Computed values

When CrI2 (P2_1, no. 4) (+4.5% isotropic strain within the (010) plane) is calculated with HSE06, the calculated bandgap is 2.40 eV.
When Pt2CdCoO4 (P2/m, no. 10) is calculated with PBEsol, the average volume per atom is 11.7 Å3/atom.
We ran PBE0 on ZrSiC2 (P6_3mc, no. 186) and found that its calculated bandgap is 2.23 eV.
When AlB3As4 (Imm2, no. 44) is calculated with PBE+D3(BJ) (remark: doubtful: it relaxed to a cell whose proportions differ from the given one's by over 8%), the orientationally averaged effective hole mass (harmonic average) is 0.438 mₑ.
When TaWMo2Si8 (Pmmm, no. 47) (-0.75% isotropic strain within the (100) plane) is calculated with PET-OMat-S (machine-learned potential), the average volume per atom is 13.8 Å3/atom.
We ran PBE on NiCuAl2 (R3m, no. 160) and found that its electronic density of states near the Fermi level (within about 0.2 eV) is 0.467 states/eV per atom, its Fermi-surface average of vF is 5.170 10⁵ m/s, its unscreened plasma energy averaged over polarisation directions is 5.882 eV, its free-carrier plasma energy in the ab plane is 5.608 eV, its c-axis Drude plasma frequency is 6.394 eV and its direction-averaged ρλ is 10.04 10⁻¹⁶ Ω m².
When ordered LiCd0.5Zn0.5F3 (R3, no. 146) (-1.5% isotropic strain within the (11-20) plane) is calculated with PBEsol, the length of lattice vector c is 13.87 Å, the mass density is 4.648 g cm⁻³, the mean distance to the closest neighbouring atom is 1.962 Å, the d_min(Li–first shell) is 1.909 Å, the longest Li bond length in the first coordination shell is 2.189 Å and the (11-20) out-of-plane strain is 1.272 %.
When o-ZrRuP (+1% uniaxial deformation along [001]) is calculated with r2SCAN, the longest P bond length in the first coordination shell is 2.766 Å and the mean transverse strain ε_trans is -0.291 %.
We ran LAK on Si2GeC (Cm) and found that its electronic density of states near the Fermi level (within about 0.2 eV) is 0.064 states/eV per atom.
We ran LDA on fluorite-type CoSi2 (Fm-3m) (+2% biaxial strain in the (001) plane, other dimensions held) and found that its electronic density of states near the Fermi level (within about 0.2 eV) is 0.348 states/eV per atom, its Fermi-surface average of vF is 7.430 10⁵ m/s, its strain energy per atom is 12.90 meV/atom and its average in-plane normal stress (+ tensile, − compressive) is 7.987 GPa.
We ran PBE on MnV2O6 (C2/m, no. 12) (pressurized to 8 GPa) and found that its net magnetic moment μ is 0.56 μ_B/atom.
We ran AM05 on Na2NiO2 (I4/mmm, no. 139) and found that its vt (polycrystal) is 1.842 km/s and its elastic-constant Debye temperature TD is 232.0 K.
We ran LDA on Hf2Rh (I4/mcm) (-1% biaxial strain in the (100) plane) and found that its electronic density of states near the Fermi level (within about 0.2 eV) is 1.232 states/eV per atom.
When HfS2 (P-3m1, no. 164) (cell parameters taken from HfSe2) is calculated with rev-vdW-DF2, the B0 is 14 GPa. Measurements on unstrained HfS2 (P-3m1) find a bulk modulus of 31.9 GPa.
We ran HSE06 on Cs2Zn3ZrF12 (R-3m) (+2.4% biaxial strain in the (0001) plane) and found that its calculated bandgap is 6.04 eV.
When wurtzite BP (P63mc) (+2% biaxial strain in the (0001) plane, other dimensions held) is calculated with GW (G₀W₀@PBE), the calculated bandgap is 1.83 eV. In experiments on unstrained BP (adamantine, F-43m), the band gap is 2.0 eV (300 K).